Simulation summary

compound; system; theory; remark; result
amorphous SiO2 with 4.1 OH per nm²; reaction O-H* + SiH4 → O-SiH3* + H2 (first ligand exchange), 1.45 nm² cell; transition-state theory on HSE06-D3(BJ)//r2SCAN+rVV10; "r2SCAN+rVV10 missed its lab check on barriers; one patch of a glass that a learned potential made"; "log10 k (s⁻¹) for barrier crossing from the adsorbed state, 300 °C -2.1; log10 k (s⁻¹) for barrier crossing from the adsorbed state, 400 °C -0.2"
Si0.5Ge0.5(100) 2×1 with a single Cl bonded to each dimer atom; "etch step (*Ge)2GeCl2 → the surface without it + GeCl2(g) (GeCl2 leaving; once the site has reacted with 1 Cl2), at a site where one Ge atom starts bonded to Cl at 2.14, Cl at 2.25, Ge at 2.43, Ge at 2.53 Å, 1.22 nm² cell"; transition-state theory on rev-vdW-DF2//r2SCAN+rVV10; "r2SCAN+rVV10 missed its lab check on barriers; a lower path may exist; includes the strain of a crowded layer; one random arrangement of the alloy"; "common logarithm of k in s⁻¹ from the starting state of the path, 25 °C 5.2; common logarithm of k in s⁻¹ from the starting state of the path, 250 °C 8.9; common logarithm of k in s⁻¹ from the starting state of the path, 600 °C 10.9"
hydroxylated β-Ga2O3(010), with 5.8 terminal OH and 5.8 bridging OH per nm²; reaction O-H* + SnMe4 → O-SnMe3* + CH4 (first ligand exchange), 1.37 nm² cell; transition-state theory on ωB97M-V//r2SCAN+rVV10; r2SCAN+rVV10 missed its lab check on barriers; "log10 k (s⁻¹) for barrier crossing from the adsorbed state, 100 °C -6.7; log10 k (s⁻¹) for barrier crossing from the adsorbed state, 200 °C -2.7; log10 k (s⁻¹) for barrier crossing from the adsorbed state, 300 °C 0.0; log10 k (s⁻¹) for barrier crossing from the adsorbed state, 400 °C 1.8"
otherwise unpassivated Ge(001)-(2×1); "reaction GeH2* → GeH* + H* (decomposition of an adsorbed fragment; the group's H moves to a surface Ge atom that is two bonds from its site) bridging the two atoms of one dimer (Ge and Ge), 2.56 nm² supercell"; transition-state theory on RPBE//r2SCAN+rVV10; r2SCAN+rVV10 missed its lab check on barriers; "log₁₀ of the first-order rate constant for barrier crossing at 300 °C, in s⁻¹ 6.1; log₁₀ of the first-order rate constant for barrier crossing at 400 °C, in s⁻¹ 7.2; log₁₀ of the first-order rate constant for barrier crossing at 500 °C, in s⁻¹ 7.9"
otherwise H-covered Si(001)-2×1, with one C atom in the nearest like top site that isn't bonded to the site; reaction Si2H6(g) → SiH3* + SiH3* (dissociative adsorption) at the two atoms of one dimer (bare Si and bare Si), 2.36 nm² cell; transition-state theory on HSE06-D3(BJ)//r2SCAN+rVV10 with a ωB97M-V cluster correction; r2SCAN+rVV10 missed its lab check on barriers; "log10 k (s⁻¹) for barrier crossing from the adsorbed state, 800 °C 10.3; log10 k (s⁻¹) for barrier crossing from the adsorbed state, 1000 °C 10.6"
otherwise clean Si(001)-2×1, strained by +1.5% in its plane; "reaction PH2* → PH* + H* (decomposition of an adsorbed fragment; the group's H moves to a surface Si atom that is two bonds from its site, and its P atom bonds to a surface Si atom that is bonded to its site) at the two atoms of one dimer (Si-PH2 and Si-H), 2.44 nm² cell"; transition-state theory on RPBE//r2SCAN+rVV10; "r2SCAN+rVV10 missed its lab check on barriers; a bare dimer is flat rather than buckled in some state; a spin crossing wasn't calculated; on this stretched face a flat dimer may be lower"; "log₁₀ of the first-order rate constant for barrier crossing at 400 °C, in s⁻¹ 5.3; log₁₀ of the first-order rate constant for barrier crossing at 600 °C, in s⁻¹ 7.0; log₁₀ of the first-order rate constant for barrier crossing at 800 °C, in s⁻¹ 8.0; log₁₀ of the first-order rate constant for barrier crossing at 1000 °C, in s⁻¹ 8.7"
W(110) bearing 5.3 terrace Cl per nm²; etch step *WO2Cl + *Cl → WO2Cl2(g) (the W is an adatom, and takes Cl from the terrace), 1.13 nm² supercell; transition-state theory on r2SCAN+rVV10; "not checked against measurements; a higher saddle may lie on the way; the products lie above the transition state"; "log10 of the barrier-crossing rate constant in s⁻¹ at 25 °C -6.3; log10 of the barrier-crossing rate constant in s⁻¹ at 250 °C 1.7; log10 of the barrier-crossing rate constant in s⁻¹ at 600 °C 6.0"
H-terminated Si(001)-(2×1) apart from the reaction site, with one subsurface P atom directly below the reaction site; reaction SiH2Cl2(g) → SiH2Cl* + Cl* (dissociative adsorption) at the two atoms of one dimer (bare Si and bare Si), 2.36 nm² supercell; transition-state theory on rev-vdW-DF2//r2SCAN+rVV10; "r2SCAN+rVV10 missed its lab check on barriers; a lower path may exist"; log10 k (s⁻¹) for barrier crossing from the adsorbed state, 800 °C 10.7
hydroxylated α-Al2O3(0001) with 15.3 bridging OH/nm²; "reaction (O)2AlMe* + H2O → (O)2Al(OH)* + CH4 (co-reactant's ligand exchange; following O-H* + AlMe3 → O-AlMe2* + CH4 and then O-H* + O-AlMe2* → (O)2AlMe* + CH4; the grafted Al is bonded to one Al, two O and one OH of the surface), 1.37 nm² supercell"; transition-state theory on RPBE//r2SCAN+rVV10; "r2SCAN+rVV10 missed its lab check on barriers; a higher saddle may lie on the way"; "log10 k (s⁻¹) for barrier crossing from the adsorbed state, 300 °C -0.8; log10 k (s⁻¹) for barrier crossing from the adsorbed state, 400 °C 1.1"
adsorbate-free Si0.75Ge0.25(001)-(2×1) with its in-plane lattice constrained to that of Si (−1.0%); reaction Al (adatom) + Si (top layer) → Al (top layer) + Si (adatom) (an adatom's exchange into the top layer), 2.36 nm² supercell; transition-state theory on r2SCAN+rVV10; "not checked against measurements; one random arrangement of the alloy"; "log₁₀ of the first-order rate constant for barrier crossing at 400 °C, in s⁻¹ 2.6; log₁₀ of the first-order rate constant for barrier crossing at 600 °C, in s⁻¹ 5.0; log₁₀ of the first-order rate constant for barrier crossing at 800 °C, in s⁻¹ 6.4; log₁₀ of the first-order rate constant for barrier crossing at 1000 °C, in s⁻¹ 7.5"
Ru(0001) bearing 6.0 terrace Cl per nm²; etch step *RuOCl + *Cl → RuOCl2(g) (the Ru is an adatom, and takes Cl from the terrace), 1.01 nm² supercell; transition-state theory on rev-vdW-DF2//r2SCAN+rVV10; "not checked against measurements; a higher saddle may lie on the way; its electronic state is in doubt; the products lie above the transition state; the saddle may be that of another motion"; "log10 of the barrier-crossing rate constant in s⁻¹ at 25 °C 7.8; log10 of the barrier-crossing rate constant in s⁻¹ at 250 °C 9.6; log10 of the barrier-crossing rate constant in s⁻¹ at 600 °C 10.6"
Mo(110) bearing 0.9 terrace F per nm²; etch step *MoF + *F → MoF2(g) (the Mo is an adatom, and takes F from the terrace), 1.12 nm² supercell; transition-state theory on RPBE//r2SCAN+rVV10; "not checked against measurements; a higher saddle may lie on the way; the products lie above the transition state"; "log10 of the barrier-crossing rate constant in s⁻¹ at 25 °C 2.6; log10 of the barrier-crossing rate constant in s⁻¹ at 250 °C 7.0; log10 of the barrier-crossing rate constant in s⁻¹ at 600 °C 9.4"
a-HfO2 surface, OH coverage 6.7 nm⁻²; reaction O-H* + Hf(NMe2)4 → O-Hf(NMe2)3* + HNMe2 (first ligand exchange), 1.19 nm² supercell; transition-state theory on r2SCAN+rVV10; "this method missed its lab check on barriers; a barrierless path may exist; a lower path may exist; one patch of a glass that a learned potential made"; "log10 k (s⁻¹) for barrier crossing from the adsorbed state, 100 °C 8.3; log10 k (s⁻¹) for barrier crossing from the adsorbed state, 200 °C 9.2; log10 k (s⁻¹) for barrier crossing from the adsorbed state, 300 °C 9.7; log10 k (s⁻¹) for barrier crossing from the adsorbed state, 400 °C 10.1"
clean GaN(000-1)-2×2 with Ga adatoms; "reaction NH3(g) → NH2* + H* (dissociative adsorption; NH2 goes to the Ga adatom and H to the N rest atom) at an adatom and the nearest rest atom (bare Ga and bare N), 1.05 nm² cell"; transition-state theory on HSE06-D3(BJ)//r2SCAN+rVV10; r2SCAN+rVV10 missed its lab check on barriers; "log10 k (s⁻¹) for barrier crossing from the adsorbed state, 700 °C 11.6; log10 k (s⁻¹) for barrier crossing from the adsorbed state, 900 °C 11.7; log10 k (s⁻¹) for barrier crossing from the adsorbed state, 1100 °C 11.8"
otherwise clean GaAs(111)A-2×2; reaction CH3* + H* → CH4(g) (recombinative desorption) at two bonded surface atoms (Ga-CH3 and As-H), 1.66 nm² supercell; transition-state theory on rev-vdW-DF2//r2SCAN+rVV10; "r2SCAN+rVV10 missed its lab check on barriers; a higher saddle may lie on the way"; "log₁₀ of the first-order rate constant for barrier crossing at 400 °C, in s⁻¹ 3.3; log₁₀ of the first-order rate constant for barrier crossing at 550 °C, in s⁻¹ 5.1; log₁₀ of the first-order rate constant for barrier crossing at 700 °C, in s⁻¹ 6.4"
InN(10-10) clean surface; reaction Zn (adatom) + In (top layer) → Zn (top layer) + In (adatom) (an adatom's exchange into the top layer), 1.61 nm² supercell; transition-state theory on HSE06-D3(BJ)//r2SCAN+rVV10; not checked against measurements; "log₁₀ of the first-order rate constant for barrier crossing at 400 °C, in s⁻¹ 5.6; log₁₀ of the first-order rate constant for barrier crossing at 550 °C, in s⁻¹ 6.9; log₁₀ of the first-order rate constant for barrier crossing at 700 °C, in s⁻¹ 7.8"